Calculated properties

According to a mean-field microkinetic model on RPBE//rev-vdW-DF2 (worse than guessing on published processes), molybdenum thermal ALD on Mo(110), precursor MoF6, second reactant NH3, third reactant H2 (doses: 10 Pa for 2 s then 100 Pa for 10 s then 100 Pa for 10 s, with 5 s purges) (remark: this model missed its lab check; self-limited growth) has a net growth per cycle (GPC) of Mo at 300 °C of 2.1 atoms/nm². At the level of a mean-field microkinetic model on r2SCAN+rVV10//rev-vdW-DF2 (worse than guessing on published processes), thermal atomic layer deposition of Mo5Si3 from MoBr4 followed by SiH3CH3 on the Si-terminated Mo5Si3(110) surface (doses: 10 Pa for 2 s then 100 Pa for 10 s, with 5 s purges) (remark: this model missed its lab check; growth from the precursor alone may be false; some by-products' volatility is assumed; saturation is unsure, as dense layers rebuild the surface; no growth of Mo5Si3, with solid C favoured; that may be false, as this functional puts deposition too far uphill; not yet steady; the outcome rests on a by-product's vapour pressure, which is very unsure) shows a net growth per cycle (GPC) of Mo at 400 °C of 0.020 atoms/nm² and a net growth per cycle (GPC) of Si at 400 °C of 0.040 atoms/nm². According to a mean-field microkinetic model on optB88-vdW//rev-vdW-DF2 (worse than guessing on published processes), a thermal ALD process for MoSi2 with a Mo(C6H6)2 dose, then a Si3H8 dose, on Mo/Si-terminated tetragonal MoSi2(110) (doses: 10 Pa for 2 s then 100 Pa for 10 s, with 5 s purges) (remark: this model missed its lab check; the model has no sink for the precursor's carbon, so any that stays limits growth; no growth of MoSi2, with solid SiC favoured; that may be false, as this functional puts deposition too far uphill) has a net growth per cycle (GPC) of Mo at 200 °C of 0.00 atoms/nm², a net growth per cycle (GPC) of Si at 200 °C of 0.00 atoms/nm², a net growth per cycle (GPC) of Mo at 300 °C of 0.00 atoms/nm² and a net growth per cycle (GPC) of Si at 300 °C of 0.00 atoms/nm². At the level of a mean-field microkinetic model on rev-vdW-DF2 (worse than guessing on published processes), thermal (non-plasma) ALD of Mo2N on the Mo/N-terminated β-Mo2N(001) surface, MoI4 first, then (CH3)3CNH2 (doses: 10 Pa for 2 s then 100 Pa for 10 s, with 5 s purges) (remark: this model missed its lab check; the model lacks some of a nitride's states, so a lack of growth may be false; growth from the precursor alone may be false; no growth of Mo2N; that may be false, as this functional puts deposition too far uphill) shows a net growth per cycle (GPC) of Mo at 100 °C of 0.00 atoms/nm², a net growth per cycle (GPC) of N at 100 °C of 0.00 atoms/nm², a net growth per cycle (GPC) of Mo at 200 °C of 0.0082 atoms/nm² and a net growth per cycle (GPC) of N at 200 °C of 0.00 atoms/nm².